clean (100) surface of TiN, surface Ti atom (bonded to 5 N, and to O of the adsorbate; 0.1 Å below the adsorbate-free surface's top heavy atom; one of 4 alike) beside intact adsorbed Mo(CO)6, coverage 0.86 per nm²
functional: r2SCAN+rVV10
minimum bond distance r<sub>min</sub>(Ti–N): 2.04 angstrom
length of the longest titanium–nitrogen bond: 2.12 angstrom
distance from surface Ti to the bonded O atom of the adsorbate: 2.45 angstrom